Computed values

substrate-free HfO2 film 8 cation layers thick, cut parallel to the (111) plane of the cubic Fm-3m crystal, no adsorbates, symmetry imposed by r2SCAN+rVV10 (remark: not checked against measurements; keeps its phase only while its symmetry is held) -> layer-averaged bond length for cation layer 1 (layer 1 outermost, both faces averaged) 2.182 Å, layer-averaged bond length for cation layer 2 (layer 1 outermost, both faces averaged) 2.179 Å, layer-averaged bond length for cation layer 3 (layer 1 outermost, both faces averaged) 2.184 Å, layer-averaged bond length for cation layer 4 (layer 1 outermost, both faces averaged) 2.183 Å
α-quartz SiO2(0001) with 9.7 geminal silanols per nm², etch step (*O)Si(OH)3 + H2O(g) + NH3(g) → *OH + NH3(g) + Si(OH)4(g) (H2O breaking the last Si-O back bond, with NH3 as the proton's relay; once the site has reacted with 1 H2O), 1.44 nm² cell by rev-vdW-DF2//r2SCAN+rVV10 (remark: r2SCAN+rVV10 missed its lab check on barriers) -> barrier height ΔE‡ above the adsorbed pre-reaction complex 0.93 eV, transition-state energy relative to the separated reactants -0.35 eV
bare Ru(0001) surface, tetrakis(dimethylamido)hafnium adsorbed on a full inhibitor layer of isopropanol (bound by iPrOH → C3H7O* + ½ H2; 3.8 per nm²), A = 1.57 nm² per cell by r2SCAN+rVV10 (remark: not checked against measurements) -> adsorption energy for molecular (undissociated) adsorption, negative if favourable -0.64 eV
wurtzite AlN with Mg on 25% of the cation sites and Zr on 25% of the cation sites, with the dopants filling whole columns along c, stress-free, Al24Mg12Zr12N48 cell by HSE06 -> static relative permittivity εr normal to c at constant strain 9.57, static dielectric constant parallel to c at constant strain, ε∥^S 17.20
Ga2O3 in the amorphous state, O atom (bonded to 3 Ga; 3.83 Å from the defect) at an O vacancy (charge +2; the missing O was bonded to 4 Ga; nearest metals Ga at 2.1 Å, Ga at 2.2 Å, Ga at 2.3 Å, Ga at 2.4 Å and Ga at 3.3 Å) by r²SCAN (remark: not checked against measurements; a learned potential made the glass; without the cell's charged background, about 0.2 eV higher per unit of positive charge; with the core hole its sign may differ) -> ΔEB(O 1s, initial state) with respect to the pristine-film O average -0.27 eV, initial-state O 1s core-level binding energy shift relative to the same atom in the defect-free structure 0.10 eV
gas-phase dissociation NMe2 → MeN=CH2 + H, parent molecule: dimethylaminyl radical by PBE0-D3(BJ)//ωB97X-D3(BJ) (remark: not checked against measurements) -> bond dissociation energy (BDE) at 0 K 1.56 eV
polar orthorhombic HfO2 (Pca2₁) with N on 9.38% of anion sites, charge-compensated by vacancies on 4.69% of O sites, zero external stress, Hf32O55N6 periodic cell, one domain, index 1 for the long axis and 3 for the polar axis, pointing along P relative to fluorite by LDA (remark: not checked against measurements) -> piezoelectric stress coefficient e33 -0.16 C/m², piezoelectric stress coefficient e31 -0.08 C/m², piezoelectric stress coefficient e32 -0.75 C/m², piezoelectric stress coefficient e15 0.13 C/m², piezoelectric stress coefficient e24 0.84 C/m²
bare TiN(100), reaction [C4H9S]* + WF6 → F* + [C4H9S]WF5 at a full inhibitor layer of butanethiol (bound by BuSH → C4H9S* + ½ H2; 5.6 per nm²), 1.78 nm² cell, gas at 10 Pa by transition-state theory on optB88-vdW//r2SCAN+rVV10 (remark: not checked against measurements; from a constrained structure, not a true saddle; in the adsorbed product the ligand only bridges to the surface; its electronic state is in doubt; other bonds change too; the constraint may raise the top; the reference layer relaxed to a lower form; the top may be a constrained point on the way into the layer; with estimated vibrations) -> log10 of the net rate per site in s⁻¹ at 250 °C, ignoring competing reactions -13.5, log10 of the net rate per site in s⁻¹ at 400 °C, ignoring competing reactions -10.7, log10 of the net rate per site in s⁻¹ at 550 °C, ignoring competing reactions -8.9
gaseous NbF2Cl3, name: trichlorodifluoroniobium by binary-encounter-Bethe (BEB) theory on Hartree-Fock orbitals with an ωB97M-V threshold (remark: not checked against measurements; Hartree-Fock's electronic state may differ from DFT's) -> total electron-impact ionization cross section Q_ion(200 eV) 11.0 Å², total electron-impact ionization cross section Q_ion(500 eV) 6.73 Å², total electron-impact ionization cross section Q_ion(1000 eV) 4.15 Å²
slab model of the tetragonal Hf0.5Zr0.5O2 (101) surface (P42/nmc, free-standing, 5 cation layers), cations ordered in alternating Hf and Zr planes, 2 H2O added to each face of the 45 Å² surface cell, Miller indices for a 3.6 × 3.6 × 5.2 Å cell by r2SCAN+rVV10 (remark: not checked against measurements; it may have no barrier to the lower form; sensitive to the arrangement of H; only metastable) -> interlayer spacing between cation layers 1 and 2 (numbered from the surface with the higher vacuum level) 2.952 Å, interlayer spacing between cation layers 2 and 3 (numbered from the surface with the higher vacuum level) 2.956 Å, interlayer spacing between cation layers 3 and 4 (numbered from the surface with the higher vacuum level) 2.968 Å, interlayer spacing between cation layers 4 and 5 (numbered from the surface with the higher vacuum level) 3.028 Å
aqueous [RuF3(OH)(H2O)2], octahedral, triplet by B3LYP-D4/C-PCM with no outer waters -> length of the shortest Ru–F bond 1.898 Å, longest Ru–F bond length 1.927 Å, Ru–OOH distance 1.903 Å, shortest Ru–O(water) distance 2.074 Å, maximum Ru–O(water) bond length 2.138 Å
F adsorbed on clean Si(100)-p(2×2) with tilted dimers, 5.1 atoms/nm², removal of one surface atom as SiF4(g), surface area of 1.18 nm² per cell by RPBE//r2SCAN+rVV10 (remark: not checked against measurements; an upper bound) -> removal energy at the easiest site found, with any ligands taken from the surface 3.40 eV
Al1 N1 Ti2 (P6_3/mmc), H at an interstitial site (H_i), most stable site with zero-point energy, H next to 3 Ti, 3 Al and 1 N, H taken from H2 gas by r²SCAN (remark: not checked against measurements) -> ZPE-corrected solution energy 0.09 eV
wurtzite AlN (P6_3mc), Sb replacing Al (Sb_Al), defects of charge +2 at 1×10²⁰ cm⁻³, no scattering by free electrons or holes, mean over crystal directions by HSE06 (partly with r2SCAN force constants) + T-matrix and Boltzmann transport (remark: the same calculation in r2SCAN missed its lab check on dopants that give free carriers; the defect's scattering is probably a little low) -> LTC at 300 K with the defect modelled solely by changes in interatomic force constants 264 W/mK
c-BN, Co replacing B (Co_B), charge-state-specific ground-state geometry by DD-r2SCAN (remark: the spin is unsure; not checked against measurements) -> relaxation volume in charge state 0 8.5 Å^3, minimum dE_f/dε over defect orientations for biaxial tensile strain in the (001) plane, charge state 0 -437 meV/%, max. slope of formation energy vs. (001) biaxial tensile strain across orientational variants of the defect, charge 0 -294 meV/%, dE_f/dε for uniaxial stress ∥ [110] (ε > 0 in tension, q = 0, min. over orientations) -220 meV/%, rate of change of the formation energy with uniaxial-stress tensile strain along [110], q = 0, highest value over orientations -148 meV/%
the aqueous cleavage of the Si-O bond of Si(OH)3-OSi(OH)3 (a cluster model of SiO2) by HF with H3O⁺, 3 further explicit waters, etchant at 1 mol/L, its parts already together, associative path by PBE0-D3(BJ)/SMD//B3LYP-D4 (remark: this method missed its lab check) -> Gibbs free energy of association of the separated reactants into the reactant complex at 25 °C 8.5 kJ/mol, free energy of activation from the separated reactants to the first transition state at 25 °C (Si–F bond formation with 2 hydrogen transfers) 58.3 kJ/mol, ΔG of the first intermediate (adduct) vs. separated reactants at 25 °C 14.9 kJ/mol, Gibbs free energy change from the isolated reactants to the second transition state (involving 2 H transfers) at 25 °C 36.9 kJ/mol, relative free energy at 25 °C of the adduct formed as the second intermediate, with the sum of the isolated reactants set to zero 27.9 kJ/mol, G_rel of the 3rd TS (H transfer, T = 25 °C, zero at separated reactants) 36.0 kJ/mol
Al(Me-amd)(CH3) adsorbed on Rh(111), Me-amd: N,N'-dimethylacetamidinate by optB88-vdW//rev-vdW-DF2 (remark: the same calculation in rev-vdW-DF2 missed its lab check) -> formation energy relative to Al(s), CH4(g), NH3(g) and H2(g) 1.06 eV
substitutional Mg on Mo sites at the (112)[1-10] symmetric tilt grain boundary of C11b-MoSi2, one impurity atom per 0.82 nm² by RPBE (remark: not checked against measurements) -> energy change on moving the solute from a substitutional site in bulk MoSi2 to the most stable segregation site -1.31 eV
2H-WSe2, N at an interstitial site (N_i) by r2SCAN+rVV10 with HSE06 band edges (remark: not converged with the cell's size; a lower state may be missing) -> transition level ε(+1/0) measured from the VBM 0.13 eV, transition level ε(+1/0) measured down from the CBM 1.38 eV
gas-phase electron-impact dissociative ionization e + MoO2H → MoO2⁺ + H + 2e by PBE0-D3(BJ)//ωB97X-D3(BJ) (remark: not checked against measurements) -> thermochemical reaction threshold ΔE(0 K) 11.60 eV
the aqueous cleavage of the Si-O bond of Si(OH)2F-OSi(OH)3 (a cluster model of SiO2) by water (helped by NH3), 3 further explicit waters, etchant at 1 mol/L, associative path by PBE0-D3(BJ)/SMD//B3LYP-D4 (remark: this method missed its lab check) -> free energy of the product complex with respect to the isolated reactants at 25 °C 7.6 kJ/mol
a-In-Zn-O (cation ratio In:Zn = 1:3), O atom (bonded to 2 In and 1 Zn; 2.63 Å from the defect) at an O vacancy (charge +2; the missing O was bonded to 2 In and 2 Zn; nearest metals In at 2.2 Å, Zn at 2.5 Å, Zn at 2.5 Å, In at 2.7 Å and In at 3.2 Å) by HSE06 on r2SCAN geometries (remark: such values missed their lab check; a learned potential made the glass) -> ¹⁷O quadrupolar coupling constant C_Q 3.26 MHz
Co2 Si2 Zr1 (I4/mmm) by PBEsol + Boltzmann transport (remark: the same calculation in r2SCAN missed its lab check) -> phonon-limited electrical resistivity along a at 673 K 44.6 μΩ cm, ρph along the c axis at 673 K 18.5 μΩ cm, phonon-limited electrical resistivity at 673 K, averaged over directions 30.4 μΩ cm
beta-SiC, silicon–carbon divacancy (V_Si–V_C), 3C polytype, charge 0, spin 1, about C3v symmetry, nucleus: C with 4 Si at 1.88 to 1.91 Å, 2.98 Å from the atom with the most spin, mean of 3 alike by r2SCAN on HSE06 geometries -> atomic spin population (Voronoi partitioning) 0.025 electrons